Calculated properties

monoclinic Al2Y4P (C2/m); r²SCAN; ρ × λ (worst axis): 40.5 ×10⁻¹⁶ Ω m²; current spin polarization: 28 %
EuSnF7 (P21); HSE; calculated smallest direct gap: 5.04 eV